{"compound": "XeF3(010) (P21/c) on top of CdS(10-10) (P63mc)", "method": "r²SCAN+rVV10", "work of separation [J/m²]": 0.24, "shortest distance across [Å]": 2.41, "interface dipole [eV]": -0.39}
{"compound": "PdSi/Ga2AsSb(110)", "method": "r2SCAN", "interface energy [J/m²]": 0.58}
{"compound": "Cu(001) bonded to Ca-terminated CaZrO3(010)", "method": "r²SCAN+rVV10 with HSE06 band edges", "electron barrier [eV]": 1.98}
{"compound": "V5Si3(110) (I4/mcm) on top of SiC(100) (F-43m)", "method": "r²SCAN+rVV10", "shortest distance across [Å]": 1.80}
{"compound": "Fm-3m ErSb(100) on Fm-3m Rb2TeCl6(100)", "method": "r²SCAN+rVV10 with HSE06 band edges", "remark": "this method failed a lab check: a barrier's change between two metals on one substrate; 4f levels left out", "electron barrier [eV]": 1.08, "hole barrier [eV]": 1.99}
{"compound": "Pd/InGaP2(001)", "method": "r2SCAN", "interface energy [J/m²]": -2.15}
{"compound": "HfS2(0001) (P-3m1) on top of InPS4(100) (I-4)", "method": "r²SCAN+rVV10", "work of separation [J/m²]": 0.15, "shortest distance across [Å]": 3.33, "interface dipole [eV]": 0.09}
{"compound": "a-SiO2/largely crystalline HfO2 stack with a dipole layer of 50% Ge/50% Zr oxide", "method": "r2SCAN", "remark": "a learned potential made the glass", "threshold shift [V]": -0.046, "added thickness [Å]": 2.704, "energy per cation from its crystalline oxide [eV]": 0.390}